DFT results

PET-OMat-S (machine-learned potential) predicts that ScGaAl2N4 (P4mm) has an enthalpy of formation of -1.06 eV/atom.

vdW-DF-C09 predicts that Bi3Cu3Sn2 (Pmm2) (remark: doubtful: it relaxed to a cell whose proportions differ from the given one's by over 8%) has an enthalpy of formation of 0.23 eV/atom.

PBE gives C<sub>2</sub>Ge<sub>2</sub>Hf<sub>3</sub>Pb (#35) an enthalpy of formation of 0.17 eV/atom.

SevenNet-0 (machine-learned potential) predicts that F<sub>4</sub>Na<sub>3</sub>Rb (#221) has an enthalpy of formation of -2.56 eV/atom.

PBE predicts that GaInSb<sub>2</sub> (#166) has an enthalpy of formation of 0.04 eV/atom.

LAK gives SiSn (Pm-3m) an enthalpy of formation of 0.93 eV/atom.

rSCAN predicts that Co2NiMn (I4/mmm) (remark: doubtful: it includes the strain energy of another functional's geometry) has an enthalpy of formation of -0.03 eV/atom.

PBEsol gives In$_2$GaAlS$_6$ (No. 146) (R3 order with 12% unlike pairs) an enthalpy of formation of -0.70 eV/atom.

In experiments on Rb2S (Fm-3m), the formation enthalpy is -83.2 kcal/mol (298 K). RPBE predicts that antifluorite rubidium sulphide has an enthalpy of formation of -0.97 eV/atom.

LDA gives GaNaSeTe (#160) an enthalpy of formation of -0.18 eV/atom.

r2SCAN+D3(BJ) gives Cl<sub>3</sub>GaI<sub>3</sub>Sb (#143) (remark: doubtful: it includes the strain energy of another functional's geometry) an enthalpy of formation of -0.92 eV/atom.

PBE gives B<sub>2</sub>In<sub>2</sub>Ir<sub>5</sub>Mn (#127) an enthalpy of formation of -0.13 eV/atom.

PBE+D3(BJ) gives GaInS<sub>2</sub> (#187) an enthalpy of formation of -0.65 eV/atom.

rVV10 gives AlB<sub>2</sub>N<sub>3</sub> (#156) an enthalpy of formation of -0.68 eV/atom.

LDA gives H4GaNF4 (I4/mcm) an enthalpy of formation of -1.86 eV/atom.

PET-MAD-S 1.6 (machine-learned potential) gives N<sub>2</sub>ScY (#156) an enthalpy of formation of -2.06 eV/atom.

r2SCAN+D3(BJ) predicts that As<sub>3</sub>BrCl<sub>2</sub>Zn<sub>6</sub> (#157) has an enthalpy of formation of -0.50 eV/atom.

r2SCAN predicts that As<sub>2</sub>BaGa<sub>2</sub>Sr (#6) (remark: doubtful: it includes the strain energy of another functional's geometry) has an enthalpy of formation of -0.84 eV/atom.

PBEsol gives Al<sub>2</sub>CaO<sub>6</sub>Sn (#155) an enthalpy of formation of -2.56 eV/atom.

r2SCAN gives Na2TaNbO6 (Pmm2) an enthalpy of formation of -2.84 eV/atom.

MACE-MPA-0 (machine-learned potential) predicts that Br<sub>2</sub>Na<sub>2</sub>OTl<sub>2</sub> (#139) (remark: doubtful: it includes the strain energy of another functional's geometry) has an enthalpy of formation of -1.08 eV/atom.

PBE+D3(BJ) predicts that As<sub>3</sub>Ga<sub>3</sub>InP (#6) (remark: doubtful: it includes the strain energy of another functional's geometry) has an enthalpy of formation of -0.27 eV/atom.

When CoAl (Pm-3m) is measured, the formation enthalpy is -26.4 kcal/mol (298 K). PBE predicts that B2 cobalt monoaluminide (#221) has an enthalpy of formation of -0.58 eV/atom.

When TaN (phase not stated) is measured, the formation enthalpy is -58.2 kcal/mol (298 K). LDA predicts that epsilon-tantalum mononitride (#189) has an enthalpy of formation of -1.54 eV/atom.